Simulation summary

When the reaction In-O-H* + InMe3 → In-O-InMe2* + CH4 (next cycle's ligand exchange; following O-H* + InMe3 → O-InMe2* + CH4 and then O-InMe2* + H2O → O-InMe(OH)* + CH4 and then O-InMe(OH)* + H2O → O-In(OH)2* + CH4; the grafted In is bonded to one O and one OH of the surface) on hydroxylated α-cristobalite SiO2(101) (single silanols, 4.9 OH/nm²) (cell area 1.63 nm²) is calculated with r2SCAN+rVV10 (remark: the reference surface relaxed to a lower form; the starting fragment isn't quite the equation's), the highest occupied level of the slab (before the step, relative to vacuum) is -7.70 eV, the lowest unoccupied level of the slab (before the step, relative to vacuum) is -2.44 eV and the change in the cell's outward dipole (at the transition state, from the surface before the step) is -0.01 e Å.